## Ba2OsGaO6 (space group #225), in the unit cell of Sr2OsGaO6
r2SCAN+D3(BJ) results
net magnetic moment μ: 0.30 μ_B/atom

## CaCoO2 (space group #123)
PBE results
net magnetic moment μ: 0.48 μ_B/atom

## Co5Cu (space group P-62m), +3.6% uniaxial strain along [1-100]
vdW-DF2 results
net magnetic moment μ: 1.34 μ_B/atom

## TiPd (space group #221), in the unit cell of HfPd
PBE results
remark: doubtful
net magnetic moment μ: 0.32 μ_B/atom

## Sr2NiGaO5 (space group #46)
PBE+U results
net magnetic moment μ: 0.11 μ_B/atom

## R-phase BiFeO3
PBE results
remark: not the ground state
net magnetic moment μ: 0.78 μ_B/atom
experiment: BiFeO3 (perovskite): saturation moment per atom = 0.01 μB (in a saturating field, 5 K, weak ferromagnetism of canted antiferromagnet, epitaxial film, SQUID magnetometry)

## TiNbO4 (space group #109)
PBE results
net magnetic moment μ: 0.11 μ_B/atom

## VNbO4 (space group #119), magnetic moments reversed on every other (101) plane
PBEsol results
net magnetic moment μ: 0.00 μ_B/atom

## FeGa2Se4 (space group #121)
PBEsol results
net magnetic moment μ: 0.00 μ_B/atom

## FePC (space group #166)
rev-vdW-DF2 results
net magnetic moment μ: 0.36 μ_B/atom

## RhCo (space group #187)
PW91 results
net magnetic moment μ: 0.93 μ_B/atom

## La2NiS4 (space group I4/mmm)
r2SCAN results
net magnetic moment μ: 0.15 μ_B/atom